Calculated properties

When IrF adsorbed on the Ir(111) surface precovered with 2.9 × 10^14 I atoms/cm² (1.03 nm² cell) is calculated with rev-vdW-DF2, the shortest bond from adsorbate Ir to surface Ir is 2.46 Å and the Ir-F bond length within the adsorbate is 1.90 Å.
We ran rev-vdW-DF2 on Ir(CH3CH(CH2)CH3)F5/IrAl(110) (Al/Ir-terminated) (remark: a bond is so stretched that an adsorbate may be little more than its pieces; some starts fell apart, so it may be short-lived) and found that its shortest bond from adsorbate Ir to surface Ir is 2.81 Å, its shortest bond from adsorbate F to surface Al is 1.74 Å, its Ir-C bond length within the adsorbate is 2.04 Å, its C-C bond length within the adsorbate is 1.53 Å, its C-H bond length within the adsorbate is 1.15 Å and its longest Ir-F bond length within the adsorbate is 2.34 Å.